First-principles data

When Sc at the Mo Σ3 (112) symmetric tilt GB with [1-10] tilt axis (bcc) (substitutional at the most open Mo site, one solute per 0.73 nm²) is calculated with DFT (r2SCAN) (remark: this method missed its lab check), the segregation energy from a substitutional site in bulk Mo (negative if bound) is 0.00 eV.